Relaxed structures from a DFT study of Co on Al's site in Al4Sb3As (P-43m)

They can include metastable forms and reference structures, such as a clean host or a free molecule. Learned potentials proposed many of the starting structures, and made any amorphous part.

A periodic cell (Al47As12CoSb36, atomic moments summing to 1.9 μB), relaxed in r2SCAN+rVV10:
96
Lattice="6.0351 12.0703 6.0351 6.0351 6.0351 -12.0703 -6.0351 12.0703 -6.0351" pbc="T T T"
Co 1.41 19.52 -16.689
Sb 3.023 24.135 -15.078
Al 1.47 16.67 -13.556
Al 4.579 13.513 -13.518
Al 4.563 19.515 -13.539
Al 4.587 25.582 -13.515
As 6.027 12.071 -12.072
Sb 3 15.088 -12.068
As 0.02 18.089 -12.077
As 6.03 18.097 -12.072
Sb 3.02 21.108 -12.075
As 6.038 24.135 -12.065
Al 4.603 10.601 -10.623
Al 1.434 13.502 -10.607
Al 7.483 13.503 -10.62
Al -1.444 16.647 -10.625
Al 4.588 16.647 -10.627
Al 1.451 19.545 -10.622
Al 7.476 19.546 -10.627
Al 4.584 22.685 -10.628
Al 7.481 25.592 -10.622
Sb 6.125 9.027 -9.134
Sb 6.032 15.073 -9.052
Sb 3.016 18.088 -9.051
Sb 9.045 18.1 -9.056
Sb 6.032 21.116 -9.052
Sb 3.017 24.132 -9.054
Sb 9.046 24.133 -9.052
Sb 6.03 27.16 -9.056
Sb 3.021 12.049 -9.047
Sb -0.036 15.069 -9.016
Sb 0.002 21.111 -9.047
Al 4.641 7.458 -7.53
Al 1.443 10.612 -7.475
Al 7.478 10.607 -7.49
Al 4.588 13.505 -7.483
Al 1.442 16.646 -7.478
Al 7.48 16.648 -7.487
Al 4.583 19.544 -7.484
Al 10.63 19.517 -7.47
Al 1.446 22.688 -7.478
Al 7.48 22.684 -7.479
Al 4.585 25.588 -7.487
Al -1.496 13.483 -7.423
Sb 3.051 9.032 -6.064
As -0.006 12.047 -6.009
As -6.008 12.102 -6.009
As 6.034 12.057 -6.034
Sb 3.018 15.077 -6.031
Sb 9.051 15.079 -6.036
As -0.003 18.091 -6.03
As 6.033 18.096 -6.036
Sb 3.019 21.116 -6.03
Sb 9.057 21.114 -6.04
As 6.029 24.136 -6.035
Sb 3.015 27.152 -6.033
Sb -3.095 15.057 -5.94
Al 1.461 7.46 -4.591
Al -1.482 10.625 -4.557
Al 4.589 10.61 -4.587
Al 1.447 13.509 -4.582
Al 7.483 13.511 -4.591
Al -1.455 16.642 -4.581
Al 4.587 16.653 -4.587
Al 10.639 16.661 -4.62
Al 1.443 19.546 -4.584
Al 7.484 19.549 -4.594
Al 4.583 22.693 -4.579
Sb -3.082 12.152 -3.091
Sb 3.022 6.008 -3.003
Sb 0.002 9.043 -3.025
Sb 3.015 12.052 -3.014
Sb -0.003 15.071 -3.008
Sb 6.038 15.082 -3.015
Sb 3.016 18.098 -3.013
Sb 9.062 18.095 -3.033
Sb -0.003 21.113 -3.016
Sb 6.035 21.115 -3.016
Sb 3 24.129 -3.007
Al 7.488 16.659 -1.451
Al 1.438 4.56 -1.417
Al 4.585 7.469 -1.443
Al 1.441 10.61 -1.443
Al 4.585 13.511 -1.449
Al 1.443 16.651 -1.447
Al 4.583 19.553 -1.444
Al 1.412 22.695 -1.428
Sb 3.017 9.038 0.002
As 6.032 12.062 0.003
Sb 3.018 15.081 0.002
As 6.033 18.098 0.001
Sb 3.012 21.123 -0.002
Al 4.582 10.614 1.45
Al 7.476 13.515 1.453
Al 4.588 16.651 1.453
Sb 6.027 15.078 3.028

A periodic cell (Al47As12CoSb36, charge -2, atomic moments summing to 1.8 μB), relaxed in r2SCAN+rVV10:
96
Lattice="6.0351 12.0703 6.0351 6.0351 6.0351 -12.0703 -6.0351 12.0703 -6.0351" pbc="T T T"
Sb 3.015 12.072 -15.088
Sb 0.004 15.109 -15.089
Al 1.503 16.715 -13.565
Sb 3.04 9.051 -12.061
As 0.001 12.071 -12.073
Sb 3.012 15.088 -12.085
As 0.002 18.112 -12.095
Sb 3.019 21.126 -12.094
Al 4.643 10.576 -10.559
Al 1.452 13.525 -10.623
Al 4.591 16.649 -10.634
Al -1.436 16.675 -10.635
Al 1.449 19.559 -10.648
Al 4.576 22.688 -10.634
Sb 3.039 6.04 -9.052
Sb 6.165 8.956 -9.145
Sb 0.002 9.05 -9.052
Sb 3.015 12.058 -9.059
Sb -0.012 15.082 -9.058
Sb 6.03 15.073 -9.05
Sb 3.023 18.106 -9.066
Sb 6.039 21.125 -9.056
Sb 3.017 24.143 -9.052
Sb -3.018 12.075 -9.03
Al 4.639 7.549 -7.532
Al 1.435 10.639 -7.471
Al 7.424 10.588 -7.522
Al 4.573 13.51 -7.48
Al 7.484 16.649 -7.49
Al 1.442 16.66 -7.502
Al 4.588 19.555 -7.49
Al 1.444 22.693 -7.486
Al 7.495 22.685 -7.472
Al 4.597 25.604 -7.492
Al -1.497 13.585 -7.432
Sb 3.017 3.016 -6.032
As -0.004 6.036 -6.033
Sb 3.012 9.046 -6.046
Sb -3.019 9.075 -6.03
As -0.025 12.076 -6.033
As 6.023 12.062 -6.032
Sb 3.007 15.089 -6.036
Sb 9.039 15.067 -6.031
As 0.003 18.098 -6.047
As 6.037 18.103 -6.037
Sb 3.024 21.126 -6.032
Sb -3.109 14.993 -5.904
Co -4.68 13.407 -4.683
Al 1.447 7.49 -4.584
Al 4.568 10.625 -4.593
Al 1.422 13.524 -4.586
Al 7.465 13.51 -4.594
Al -1.486 16.625 -4.647
Al 4.584 16.658 -4.59
Al 10.627 16.669 -4.629
Al 1.442 19.546 -4.606
Al 7.498 19.555 -4.588
Al 4.582 22.711 -4.575
Al -1.495 10.68 -4.532
Sb -3.104 12.195 -3.103
Sb 0.009 3.016 -2.994
Sb 3.011 6.022 -3.02
Sb -0.015 9.053 -3.023
Sb 6.034 9.054 -3.027
Sb 3.003 12.07 -3.012
Sb -0.025 15.091 -3.016
Sb 6.038 15.09 -3.011
Sb -3.018 18.078 -3.017
Sb 3.016 18.108 -3.018
Sb 0.004 21.102 -3.031
Al 4.59 7.475 -1.462
Al -1.485 13.468 -1.485
Al 1.435 16.652 -1.459
Al 7.494 16.675 -1.452
Al -1.464 19.546 -1.463
Al 1.511 4.541 -1.392
Al -1.435 7.473 -1.435
Al 1.435 10.613 -1.444
Al 4.58 13.52 -1.448
Al 4.577 19.569 -1.438
Al 1.405 22.704 -1.443
As 0.005 6.008 0.006
Sb 3.019 9.039 -0.005
As -0.005 12.071 -0.004
As 6.032 12.067 0.003
Sb 3.014 15.09 0.005
As -0.001 18.109 0
Al 1.449 7.462 1.449
Al 4.58 10.614 1.449
Al 1.439 13.507 1.439
Al 1.446 19.572 1.446
Al 7.481 13.519 1.463
Al 4.598 16.65 1.462
Sb 3.007 12.073 3.008
Al 4.596 13.486 4.597
As 6.01 12.051 6.012

A periodic cell (Al47As12CoSb36, charge -1, atomic moments summing to 2.5 μB), relaxed in r2SCAN+rVV10:
96
Lattice="6.0351 12.0703 6.0351 6.0351 6.0351 -12.0703 -6.0351 12.0703 -6.0351" pbc="T T T"
Sb -0.001 15.097 -15.089
Al 1.474 16.691 -13.551
Sb 3.031 9.046 -12.071
As 0.001 12.068 -12.071
Sb -3.018 15.084 -12.069
Sb 3.013 15.091 -12.083
As 0.002 18.106 -12.082
Sb 3.019 21.122 -12.08
Al 4.615 10.595 -10.596
Al 1.45 13.523 -10.625
Al -1.442 16.665 -10.629
Al 4.588 16.655 -10.631
Al 1.447 19.556 -10.636
Al 4.583 22.691 -10.63
Sb 3.031 6.033 -9.057
Sb 6.102 8.998 -9.103
Sb 3.018 12.062 -9.058
Sb -0.007 15.082 -9.052
Sb 6.032 15.082 -9.052
Sb 3.019 18.104 -9.059
Sb 6.037 21.123 -9.054
Sb 3.017 24.14 -9.053
Sb -3.022 12.068 -9.04
Al 4.614 7.51 -7.511
Al 1.442 10.63 -7.479
Al 7.455 10.602 -7.505
Al -1.475 13.545 -7.457
Al 4.581 13.514 -7.485
Al 1.443 16.659 -7.491
Al 7.485 16.655 -7.488
Al 4.587 19.553 -7.487
Al 1.445 22.693 -7.485
Al 7.49 22.688 -7.477
Al 4.593 25.595 -7.488
As 0 6.033 -6.035
Sb 3.019 9.047 -6.042
Sb -3.019 9.062 -6.036
As -6.007 12.097 -6.007
As -0.012 12.07 -6.034
As 6.034 12.066 -6.036
Sb -3.066 15.035 -5.969
Sb 3.014 15.086 -6.036
Sb 9.053 15.084 -6.032
As -0.001 18.101 -6.037
As 6.037 18.103 -6.036
Sb 3.02 21.122 -6.034
Al 1.447 7.487 -4.586
Al 4.58 10.624 -4.592
Al -1.48 10.655 -4.562
Co -4.615 13.511 -4.617
Al 1.435 13.521 -4.589
Al 7.479 13.518 -4.594
Al -1.468 16.638 -4.616
Al 4.586 16.658 -4.59
Al 10.642 16.678 -4.619
Al 1.443 19.554 -4.592
Al 7.492 19.555 -4.589
Al 4.584 22.701 -4.58
Sb -3.082 12.147 -3.082
Sb -0.001 3.011 -3.005
Sb -3.018 6.035 -3.018
Sb 3.013 6.026 -3.018
Sb -0.012 9.056 -3.023
Sb 6.034 9.051 -3.022
Sb 3.011 12.069 -3.017
Sb -0.01 15.086 -3.017
Sb 6.037 15.087 -3.016
Sb -3.019 18.091 -3.019
Sb 3.017 18.105 -3.018
Sb 0.003 21.119 -3.017
Sb 6.037 21.119 -3.018
Al 4.586 7.478 -1.455
Al -1.476 13.49 -1.477
Al 1.441 16.656 -1.453
Al 7.49 16.666 -1.453
Al -1.456 19.551 -1.457
Al 1.474 4.56 -1.421
Al -1.442 7.478 -1.443
Al 1.44 10.619 -1.448
Al 4.584 13.518 -1.449
Al 4.582 19.56 -1.443
Al 1.417 22.713 -1.429
As 0.003 6.021 0.003
Sb 3.018 9.047 -0.003
As -0.007 12.072 -0.008
As 6.034 12.068 0.002
Sb 3.017 15.088 0.002
As 0 18.107 -0.001
Al 1.448 7.475 1.447
Al 4.583 10.62 1.449
Al 1.442 13.514 1.441
Al 1.447 19.565 1.446
Al 7.482 13.52 1.456
Al 4.594 16.654 1.454
Sb 3.014 12.073 3.014
Al 4.605 13.485 4.604

A periodic cell (Al47As12CoSb36, charge +1, atomic moments summing to 1.3 μB), relaxed in r2SCAN+rVV10:
96
Lattice="6.0351 12.0703 6.0351 6.0351 6.0351 -12.0703 -6.0351 12.0703 -6.0351" pbc="T T T"
Al 1.431 16.693 -13.549
As 6.041 6.106 -12.063
Sb 3.001 15.111 -12.095
As 0 18.098 -12.062
Sb 3.026 21.102 -12.069
Al 4.617 10.577 -10.642
Al 1.447 13.5 -10.626
Al -1.455 16.64 -10.621
Al 4.583 16.653 -10.625
Al 1.447 19.547 -10.618
Al 4.592 22.687 -10.623
Sb 6.125 8.975 -9.119
Sb 3.037 12.042 -9.059
Sb 6.027 15.076 -9.058
Sb 3.013 18.094 -9.052
Sb 9.033 18.093 -9.069
Sb 6.031 21.114 -9.052
Sb 3.017 24.132 -9.059
Sb 9.048 24.134 -9.055
Sb 6.026 27.169 -9.068
Sb -0.012 15.075 -9.032
Sb 0 21.111 -9.049
Al 4.611 7.445 -7.51
Al 1.453 10.603 -7.492
Al 7.496 10.595 -7.49
Al -1.469 13.479 -7.461
Al 4.591 13.504 -7.489
Al 1.446 16.648 -7.476
Al 7.472 16.654 -7.488
Al 4.581 19.546 -7.483
Al 10.601 19.534 -7.501
Al 1.444 22.688 -7.481
Al 7.476 22.689 -7.484
Al 4.586 25.588 -7.488
Sb 3.042 9.036 -6.051
As 0.014 12.061 -6.038
As 6.037 12.051 -6.046
Sb 3.023 15.078 -6.037
Sb 9.052 15.088 -6.046
As -0.008 18.089 -6.031
As 6.029 18.099 -6.037
Sb 3.011 21.114 -6.035
Sb 9.043 21.113 -6.044
As 6.028 24.137 -6.038
Sb 3.016 27.151 -6.04
Sb -3.075 15.008 -5.942
Al 1.448 7.46 -4.589
Al 4.595 10.61 -4.592
Al -1.469 10.653 -4.606
Co -4.634 13.467 -4.635
Al 1.457 13.511 -4.591
Al 7.487 13.509 -4.597
Al -1.448 16.634 -4.571
Al 4.589 16.652 -4.59
Al 10.633 16.68 -4.614
Al 1.441 19.547 -4.58
Al 7.474 19.547 -4.595
Al 4.584 22.685 -4.59
Sb -3.084 12.195 -3.096
Sb 3.016 6.005 -2.996
Sb -0.018 9.071 -3.036
Sb 3.021 12.056 -3.024
Sb 0.005 15.065 -3.011
Sb 6.033 15.076 -3.023
Sb 3.013 18.097 -3.014
Sb 9.045 18.095 -3.028
Sb -0.01 21.125 -3.015
Sb 6.029 21.115 -3.017
Sb 3.006 24.131 -3.023
Al -1.452 7.481 -1.454
Al 1.447 10.616 -1.453
Al 4.587 13.508 -1.453
Al 7.478 16.648 -1.451
Al 1.431 4.539 -1.414
Al 4.585 7.47 -1.443
Al -1.44 13.487 -1.443
Al 1.449 16.65 -1.442
Al -1.446 19.547 -1.446
Al 4.583 19.552 -1.445
Al 1.422 22.716 -1.434
As -0.005 6.032 -0.006
Sb 3.015 9.042 -0.007
As 0.004 12.051 0.002
As 6.033 12.064 -0.004
Sb 3.02 15.077 -0.002
As 0.001 18.098 0.001
As 6.032 18.098 -0.004
Sb 3.002 21.134 -0.006
Al 1.445 7.477 1.444
Al 4.582 10.621 1.44
Al 1.439 13.516 1.44
Al 7.474 13.514 1.442
Al 4.585 16.654 1.445
Al 1.446 19.553 1.447
Sb 3.014 6.027 3.015
Sb 6.025 15.079 3.013

A periodic cell (Al23As6CoSb18, net moment 2 μB), relaxed in HSE06 with forces of up to 0.20 eV/Å left:
48
Lattice="-6.0351 -6.0351 6.0351 -6.0351 6.0351 6.0351 -6.0351 0 -12.0703" pbc="T T T"
Sb -9.056 -0.037 -9.01
Al -7.505 1.472 -7.471
Al -10.624 -1.51 -7.421
Sb -9.012 -3.121 -5.961
As -12.067 -0.019 -6.012
As -6.06 0.02 -6.029
Sb -9.078 3.037 -6.035
Co -10.682 -4.624 -4.636
Al -13.489 -1.502 -4.56
Al -7.476 -1.465 -4.579
Al -10.612 1.447 -4.577
Al -4.598 1.471 -4.586
Sb -12.021 -3.096 -3.013
Sb -15.07 -0.026 -3.017
Sb -9.047 -0.014 -3.015
Sb -3.037 0.004 -3.031
Sb -12.072 3.038 -3.036
Al -10.615 -1.482 -1.461
Al -13.492 1.44 -1.469
Al -7.485 1.46 -1.462
Al -10.663 4.657 -1.488
Al -4.576 -1.444 -1.441
Sb -9.055 3.071 -0.051
Sb -9.038 -3.013 0.013
As -12.035 0.007 -0.026
As -6.037 0.009 -0.001
Al -13.523 -1.407 1.401
Al -1.456 -1.434 1.429
Al -10.603 1.475 1.427
Al -7.488 4.594 1.445
Al -7.468 -1.447 1.461
Al -4.58 1.432 1.471
Sb -12.094 -2.978 3.006
Sb -6.035 -3.033 3.033
Sb -9.047 0.013 3.01
Sb -15.076 0.109 2.969
Sb -12.044 3.025 3.022
Sb -6.044 3.014 3.009
Al -7.502 -4.604 4.581
Al -10.612 -1.449 4.588
Al -7.475 1.444 4.595
Al -13.486 1.475 4.607
Al -4.617 4.599 4.583
As -6.045 -6.022 6.027
Sb -9.053 -3.027 6.041
As -12.058 0.001 6.042
Sb -9.052 3.012 6.04
Al -10.602 1.445 7.499

A periodic cell (Al23As6CoSb18, charge -1, net moment 3 μB), relaxed in HSE06 with forces of up to 0.19 eV/Å left:
48
Lattice="-6.0351 -6.0351 6.0351 -6.0351 6.0351 6.0351 -6.0351 0 -12.0703" pbc="T T T"
Sb -9.039 0 -9.052
Al -10.585 -1.46 -7.466
Al -7.466 1.487 -7.503
As -12.061 -6.03 -6.03
Sb -9.076 -3.038 -5.988
As -12.066 -0.005 -6.032
As -6.03 0.008 -6.05
Sb -9.05 3.024 -6.035
Co -10.642 -4.611 -4.612
Al -13.498 -1.461 -4.552
Al -7.49 -1.452 -4.616
Al -10.615 1.456 -4.584
Al -4.584 1.453 -4.598
Sb -12.019 -3.039 -3.045
Sb -6.047 -3.012 -3.016
Sb -15.083 0 -3.006
Sb -9.049 -0.009 -3.017
Sb -3.02 0.002 -3.025
Sb -12.069 3.023 -3.019
Al -10.646 -1.453 -1.457
Al -4.582 -1.457 -1.454
Al -7.486 1.45 -1.453
Al -10.596 4.603 -1.47
Al -13.535 1.487 -1.433
Sb -9.048 -3.012 -0.011
As -12.082 0.007 0.004
As -6.032 0 -0.001
Sb -9.057 3.015 0.001
Al -4.569 1.447 1.448
Al -7.484 4.579 1.448
Al -7.481 -1.458 1.451
Al -13.539 -1.431 1.474
Al -10.631 1.452 1.451
Sb -12.067 -3.018 3.014
Sb -6.033 -3.013 3.031
Sb -15.112 0.042 2.993
Sb -9.052 0.001 3.017
Sb -6.03 3.01 3.011
Al -7.473 -4.61 4.594
Al -10.615 -1.457 4.59
Al -13.53 1.427 4.574
Al -7.479 1.448 4.59
Al -4.604 4.592 4.596
Sb -9.036 -3.014 6.036
As -12.065 -0.001 6.04
Sb -9.056 3.01 6.039
Al -10.619 1.447 7.5
Al -7.472 4.592 7.462

A periodic cell (Al23As6CoSb18, charge -2, net moment 2 μB), relaxed in HSE06 with forces of up to 0.16 eV/Å left:
48
Lattice="-6.0351 -6.0351 6.0351 -6.0351 6.0351 6.0351 -6.0351 0 -12.0703" pbc="T T T"
Sb -9.03 0.011 -9.048
Al -7.438 1.535 -7.529
Al -10.538 -1.47 -7.435
As -6.029 0.022 -6.065
As -12.06 -0.01 -6.026
Sb -9.044 3.032 -6.029
Sb -9.116 -3.072 -5.912
Co -10.704 -4.699 -4.687
Al -7.498 -1.449 -4.65
Al -10.611 1.462 -4.58
Al -4.586 1.461 -4.617
Al -13.464 -1.475 -4.506
Sb -11.937 -3.079 -3.089
Sb -6.064 -3.006 -3.017
Sb -15.07 0.006 -2.991
Sb -9.047 -0.014 -3.015
Sb -3.031 0.006 -3.04
Sb -12.064 3.03 -3.012
Al -10.679 -1.452 -1.464
Al -4.581 -1.466 -1.462
Al -7.488 1.452 -1.456
Al -10.567 4.635 -1.493
Al -13.552 1.531 -1.398
Sb -9.045 -2.999 -0.022
As -12.09 0.02 0.016
As -6.029 -0.005 -0.005
Sb -9.064 3.015 -0.001
Al -4.559 1.44 1.438
Al -7.477 -1.464 1.455
Al -13.563 -1.398 1.508
Al -10.637 1.457 1.461
Al -7.485 4.568 1.451
Sb -12.066 -3.014 3.011
Sb -6.018 -3.001 3.047
Sb -9.048 -0.001 3.024
Sb -15.146 0.113 2.964
Sb -6.02 2.995 3.006
Al -7.476 -4.616 4.586
Al -10.611 -1.465 4.601
Al -13.539 1.405 4.571
Al -7.471 1.445 4.602
Al -4.607 4.59 4.596
Sb -9.017 -3.007 6.047
Sb -9.066 2.999 6.049
As -6.071 6.004 6
As -12.062 -0.007 6.052
Al -10.62 1.436 7.517
Al -7.474 4.59 7.461

A periodic cell (Al23As6CoSb18, charge +2, net moment 2 μB), relaxed in HSE06:
48
Lattice="-6.0351 -6.0351 6.0351 -6.0351 6.0351 6.0351 -6.0351 0 -12.0703" pbc="T T T"
Sb -9.048 -0.041 -9.032
Al -7.477 1.42 -7.485
Sb -9.045 3.026 -6.057
Sb -9.062 -3.062 -5.958
As -12.068 0.028 -6.025
As -6.044 0.013 -6.018
Co -10.695 -4.668 -4.662
Al -13.478 -1.455 -4.621
Al -7.472 -1.429 -4.56
Al -10.606 1.467 -4.574
Al -4.6 1.481 -4.577
Sb -11.989 -3.055 -3.026
Sb -15.062 -0.04 -3
Sb -9.035 0.019 -3.011
Sb -3.046 -0.002 -3.033
Sb -12.097 3.021 -3.016
Al -10.679 4.634 -1.466
Al -10.576 -1.43 -1.44
Al -4.589 -1.429 -1.442
Al -13.505 1.416 -1.428
Al -7.476 1.473 -1.448
Sb -9.026 -3.031 0.018
As -12.03 0.006 -0.004
As -6.037 0.006 -0.005
Sb -9.049 3.064 -0.041
Al -13.517 -1.405 1.399
Al -10.591 1.482 1.437
Al -7.49 4.611 1.443
Al -7.455 -1.428 1.46
Al -4.594 1.435 1.458
Sb -6.031 -3.061 3.033
Sb -12.089 -2.975 3.021
Sb -9.042 0.004 3.01
Sb -15.101 0.084 2.997
Sb -12.054 3.007 3.018
Sb -6.049 3.005 2.996
Al -7.497 -4.63 4.581
Al -4.639 -1.453 4.627
Al -10.606 -1.43 4.598
Al -13.478 1.457 4.613
Al -7.486 1.462 4.584
Al -4.615 4.58 4.576
Sb -9.038 -3.049 6.036
As -12.056 -0.008 6.046
Sb -9.078 2.993 6.031
As -6.059 6.008 6.015
Al -10.603 1.425 7.492
Al -7.504 4.58 7.455

A periodic cell (Al23As6CoSb18, charge +4), relaxed in HSE06:
48
Lattice="-6.0351 -6.0351 6.0351 -6.0351 6.0351 6.0351 -6.0351 0 -12.0703" pbc="T T T"
Sb -9.062 -0.039 -9.014
Al -7.462 1.405 -7.502
Sb -8.999 3.013 -6.06
As -6.035 -0.003 -6.032
As -12.061 0.069 -6.038
Sb -9.204 -3.207 -5.877
Co -10.677 -4.697 -4.649
Al -13.421 -1.421 -4.634
Al -10.616 1.497 -4.596
Al -7.444 -1.405 -4.538
Al -4.621 1.466 -4.544
Sb -11.889 -3.194 -3.162
Sb -9.069 0.025 -3.047
Sb -3.014 0.018 -2.977
Sb -12.103 3.002 -2.988
Al -4.605 -1.438 -1.452
Al -10.678 4.631 -1.48
Al -16.615 -1.447 -1.421
Al -10.561 -1.422 -1.446
Al -13.506 1.399 -1.402
Al -7.487 1.463 -1.447
Sb -9.057 -3.076 0.009
As -12.044 -0.029 -0.012
As -6.043 0.011 -0.021
Sb -9.047 3.084 -0.046
As -18.061 0.004 0.068
Al -13.523 -1.41 1.411
Al -7.46 -1.403 1.447
Al -10.573 1.46 1.396
Al -7.495 4.623 1.437
Al -1.481 -1.47 1.482
Al -4.626 1.432 1.472
Sb -15.197 0.157 2.904
Sb -12.106 -2.978 3.04
Sb -6.025 -3.046 3.02
Sb -9.044 0.009 3.009
Sb -12.046 2.977 2.976
Sb -6.046 3.064 3.023
Al -7.445 -4.598 4.625
Al -10.622 -1.413 4.601
Al -13.481 1.475 4.593
Al -7.494 1.483 4.578
Al -4.655 -1.433 4.651
As -12.08 0.006 6.032
Sb -9.068 3.027 6.031
Sb -9.034 -3.037 6.066
Al -10.614 1.435 7.463
Sb -9.035 -0.044 9.032

A periodic cell (Al23As6CoSb18, charge +4), relaxed in HSE06:
48
Lattice="-6.0351 -6.0351 6.0351 -6.0351 6.0351 6.0351 -6.0351 0 -12.0703" pbc="T T T"
Sb -9.052 -0.029 -9.037
Al -7.482 1.418 -7.491
As -12.048 0.044 -6.051
Sb -9.028 3.038 -6.061
Sb -9.098 -3.098 -5.977
As -6.053 0.004 -6.031
Co -10.687 -4.688 -4.63
Al -13.42 -1.432 -4.638
Al -7.462 -1.423 -4.561
Al -10.601 1.47 -4.59
Al -4.626 1.478 -4.595
Sb -11.984 -3.062 -3.029
Sb -15.073 -0.046 -3.029
Sb -9.05 0.012 -3.017
Sb -3.061 0.014 -3.017
Sb -12.104 2.999 -3.03
Al -10.696 4.627 -1.463
Al -10.577 -1.424 -1.422
Al -4.609 -1.421 -1.435
Al -13.483 1.4 -1.406
Al -7.466 1.457 -1.435
Sb -9.017 -3.049 0.028
As -12.026 -0.008 0.013
As -6.036 0.006 0.002
Sb -9.054 3.06 -0.029
Al -13.503 -1.406 1.414
Al -1.482 -1.447 1.428
Al -10.597 1.474 1.432
Al -7.479 4.64 1.436
Al -7.453 -1.406 1.454
Al -4.605 1.433 1.458
Sb -6.034 -3.073 3.019
Sb -12.082 -2.987 3.044
Sb -9.036 0.012 3.007
Sb -15.093 0.059 3.019
Sb -12.054 2.994 3.013
Sb -6.049 3.021 2.99
Al -7.472 -4.616 4.602
Al -10.605 -1.405 4.6
Al -4.637 -1.439 4.609
Al -13.47 1.454 4.618
Al -7.475 1.473 4.58
Al -4.625 4.601 4.603
Sb -9.053 -3.044 6.045
As -12.059 -0.006 6.035
Sb -9.078 2.982 6.019
As -6.068 6.006 6.024
Al -10.627 1.422 7.463

A periodic cell (Al23As6CoSb18, charge -4), relaxed in HSE06 with forces of up to 0.15 eV/Å left:
48
Lattice="-6.0351 -6.0351 6.0351 -6.0351 6.0351 6.0351 -6.0351 0 -12.0703" pbc="T T T"
Sb -9.039 -0.014 -9.055
Al -7.455 1.531 -7.547
Al -10.557 -1.522 -7.441
As -6.042 0.017 -6.071
As -12.069 -0.03 -6.031
Sb -9.043 3.021 -6.038
Sb -9.107 -3.089 -5.905
Co -10.743 -4.616 -4.713
Al -7.486 -1.447 -4.641
Al -4.603 1.428 -4.608
Al -10.646 1.482 -4.612
Al -13.475 -1.525 -4.521
Sb -11.931 -3.088 -3.078
Sb -6.066 -3.018 -3.018
Sb -15.088 -0.02 -2.997
Sb -9.071 -0.016 -3.043
Sb -3.023 -0.004 -3.04
Sb -12.07 3.021 -3.008
Sb -6.057 3.017 -3.017
Al -10.666 -1.45 -1.452
Al -4.585 -1.468 -1.473
Al -7.503 1.399 -1.457
Al -10.569 4.653 -1.496
Al -13.57 1.52 -1.414
Sb -9.052 -3.02 -0.018
As -12.093 0.009 0.003
As -6.033 -0.033 -0.017
As -0.014 -0.007 -0.006
Sb -9.066 3.019 -0.02
Al -7.494 -1.456 1.443
Al -10.638 1.437 1.444
Al -4.561 1.426 1.432
Al -7.494 4.573 1.432
Al -13.571 -1.387 1.506
Sb -15.211 0.138 2.898
Sb -6.026 -3.021 3.025
Sb -9.047 0.007 3.017
Sb -6.02 2.986 2.99
Al -13.568 1.36 4.536
Al -7.458 -4.611 4.607
Al -10.625 -1.449 4.576
Al -7.453 1.453 4.609
Al -4.633 4.562 4.61
Sb -9.037 -3.019 6.035
As -12.076 -0.021 6.025
Sb -9.071 2.98 6.042
Al -7.466 4.561 7.44
Al -10.629 1.419 7.503

A periodic cell (Al23As6CoSb18, charge +3, net moment 1 μB), relaxed in HSE06:
48
Lattice="-6.0351 -6.0351 6.0351 -6.0351 6.0351 6.0351 -6.0351 0 -12.0703" pbc="T T T"
Sb -9.053 -0.037 -9.024
Al -7.481 1.425 -7.487
Sb -9.044 3.023 -6.051
As -12.071 0.038 -6.021
As -6.048 0.022 -6.011
Sb -9.067 -3.066 -5.95
Co -10.689 -4.679 -4.657
Al -13.473 -1.439 -4.617
Al -7.482 -1.416 -4.562
Al -10.608 1.476 -4.567
Al -4.613 1.488 -4.572
Sb -11.986 -3.067 -3.035
Sb -15.063 -0.031 -3.003
Sb -9.032 0.028 -3.004
Sb -3.05 0.002 -3.025
Sb -12.093 3.022 -3.004
Al -10.685 4.653 -1.455
Al -10.574 -1.416 -1.442
Al -4.595 -1.421 -1.437
Al -13.512 1.423 -1.429
Al -7.471 1.476 -1.436
Sb -9.032 -3.043 0.016
As -12.034 0.011 -0.008
As -6.034 0.009 -0.003
Sb -9.045 3.068 -0.033
Al -13.512 -1.39 1.399
Al -1.471 -1.445 1.432
Al -10.6 1.487 1.428
Al -7.485 4.634 1.45
Al -7.457 -1.409 1.453
Al -4.602 1.439 1.463
Sb -6.033 -3.06 3.027
Sb -12.091 -2.973 3.032
Sb -9.044 0.009 3.008
Sb -15.097 0.091 3.005
Sb -12.06 3.005 3.015
Sb -6.053 3.008 3.004
Al -7.493 -4.609 4.59
Al -10.61 -1.408 4.603
Al -4.647 -1.437 4.63
Al -13.464 1.453 4.624
Al -7.487 1.472 4.588
Sb -9.046 -3.05 6.04
Sb -9.076 2.999 6.029
As -6.074 6.006 6.013
As -12.05 -0.003 6.056
Al -10.601 1.436 7.489
Al -10.644 -1.433 10.62

A periodic cell (Al23As6CoSb18, net moment 4 μB), relaxed in HSE06 with forces of up to 0.14 eV/Å left:
48
Lattice="-6.0351 -6.0351 6.0351 -6.0351 6.0351 6.0351 -6.0351 0 -12.0703" pbc="T T T"
Sb -9.043 -0.01 -9.052
Al -10.615 -1.45 -7.465
Al -7.458 1.44 -7.499
Sb -9.033 3.023 -6.052
Sb -9.095 -3.023 -5.968
As -6.024 0.001 -6.034
Co -10.653 -4.659 -4.655
Al -13.484 -1.457 -4.595
Al -7.485 -1.439 -4.583
Al -10.612 1.465 -4.582
Al -4.591 1.464 -4.583
Sb -11.985 -3.042 -3.047
Sb -15.072 -0.022 -3.004
Sb -9.042 0.016 -3.013
Sb -3.026 0.002 -3.027
Sb -12.087 3.019 -3.007
Al -4.583 -1.449 -1.452
Al -10.622 4.59 -1.457
Al -10.611 -1.434 -1.443
Al -13.544 1.461 -1.422
Al -7.477 1.461 -1.444
Sb -9.049 -3.013 0.001
As -12.076 0.007 0.002
As -6.032 -0.001 -0.002
Sb -9.051 3.026 -0.005
Al -10.614 1.454 1.445
Al -7.485 4.585 1.447
Al -7.474 -1.455 1.454
Al -13.543 -1.42 1.451
Al -4.578 1.443 1.451
Sb -12.08 -2.993 3.021
Sb -6.027 -3.023 3.029
Sb -9.048 -0.001 3.015
Sb -15.13 0.058 3.017
Sb -12.065 3.02 3.012
Sb -6.038 3.008 3.002
Al -7.483 -4.602 4.585
Al -10.612 -1.447 4.592
Al -13.513 1.457 4.588
Al -7.488 1.458 4.582
Al -4.6 4.568 4.58
Sb -9.042 -3.022 6.038
As -12.068 0 6.039
As -6.03 0.02 6.032
Sb -9.063 3.011 6.035
As -6.036 6.016 6.023
Al -10.61 1.439 7.496
Al -7.486 4.578 7.473
